DFT results

| crystal | space group | system | experiment | method | remark | result |
|---|---|---|---|---|---|---|
| C3Hf5SiTa | No. 156 | - | - | DFT-HSE06 | - | density of states within about 0.2 eV of the Fermi energy 0.297 states/eV per atom |
| Bi2Sn2Zn | No. 139 | - | - | DFT-r2SCAN | - | density of states within about 0.2 eV of the Fermi energy 0.495 states/eV per atom |
| Cs2LaRuO6 | Fm-3m | - | - | LDA (VWN) | - | density of states within about 0.2 eV of the Fermi energy 0.555 states/eV per atom |
| Ni | Fm-3m | - | shear modulus = 77 GPa, Young's modulus = 207 GPa, C11 = 246.5 GPa (cubic, single crystal, 298 K) | r²SCAN+rVV10 | - | density of states within about 0.2 eV of the Fermi energy 1.304 states/eV per atom; average band velocity magnitude at E_F 3.384 10⁵ m/s; spin polarization near E_F -78.06 %; Hill shear modulus 109.0 GPa; aggregate Young's modulus Y (VRH) 281.3 GPa; elastic stiffness constant C11 315.2 GPa |
| Cu6Sn | No. 166 | - | - | DFT-PBEsol | - | density of states within about 0.2 eV of the Fermi energy 0.289 states/eV per atom |
| ZrTaPt8 | Cmmm | - | - | optB88-vdW | doubtful: the k-mesh, or the interpolation on it, may be too coarse | density of states within about 0.2 eV of the Fermi energy 1.216 states/eV per atom |
| Pt2Se3Te3W | No. 8 | under 4 GPa | - | rev-vdW-DF2 | - | density of states within about 0.2 eV of the Fermi energy 0.628 states/eV per atom |
| Al2CCd | No. 194 | same cell size and shape as GaAl2C | - | DFT-r2SCAN | - | density of states within about 0.2 eV of the Fermi energy 0.299 states/eV per atom |
| AgCu | No. 11 | +1.5% uniaxial strain parallel to [001] | - | r²SCAN+rVV10 | - | density of states within about 0.2 eV of the Fermi energy 0.292 states/eV per atom |
| N3W2Zr2 | No. 12 | -0.8% uniaxial strain parallel to [100] | - | DFT-r2SCAN | - | density of states within about 0.2 eV of the Fermi energy 0.244 states/eV per atom; energy difference ΔE with respect to the unstrained lattice 0.776 meV atom⁻¹; σ_uniaxial (tensile > 0) -2.637 GPa |
| Fe3Mn3Ni2Pt2 | No. 99 | under 6 GPa | - | HSE03 | - | density of states within about 0.2 eV of the Fermi energy 0.323 states/eV per atom; spin polarization near E_F -29.62 %; max. atomic spin moment m_s 4.029 Bohr magnetons |
| C2Ge3Si3 | No. 25 | -1.2% uniaxial strain parallel to [001] | - | WC | - | density of states within about 0.2 eV of the Fermi energy 0.038 states/eV per atom |